Computed values

[mBEEF] Cl2GeY2 (space group No. 164), 2D slab, 2 layers: theoretical band gap = 0.3 eV
[HSE] Rb4KH5 (space group R-3m), (11-20) surface, 8.3 Å film: theoretical band gap = 3.1 eV
[MS1] MgRuGa (space group I4mm), (110) surface, 11.2 Å film: theoretical band gap = 0.0 eV
[r²SCAN] Ti3Zn2Ga (space group Cmmm): theoretical band gap = 0.0 eV
[M11-L] BaSbY (space group No. 139): theoretical band gap = 0.0 eV
[HSE] Ge2Si5 (space group No. 12): theoretical band gap = 1.0 eV
[r2SCAN+rVV10] platinum diselenide (space group No. 166): theoretical band gap = 0.6 eV; vs observed: PtSe2 (1T, P-3m1): band gap 0.62 eV (film, bilayer, scanning tunneling spectroscopy)
[HISS] Br5SbSr4 (space group No. 12), (010) face, 6.9 Å film: theoretical band gap = 1.0 eV
[DFT-LDA] SrCu2SiS4 (space group I-42m): theoretical band gap = 1.5 eV; vs observed: SrCu2SiS4 (trigonal): band gap 3.4 eV
[HSE] dinickel silicide (space group No. 59), (010) face, 3.8 Å film: theoretical band gap = 0.0 eV; vs observed: bulk Ni2Si (Pnma): band gap 0 eV (metallic, no gap)
[r2SCAN+D3(BJ)+SOC] CHf4N3 (space group No. 123), (110) face, 6.8 Å film: theoretical band gap = 0.0 eV
[HSE] Pt3Rh5 (space group No. 123), (110) face, 3.8 Å film: theoretical band gap = 0.0 eV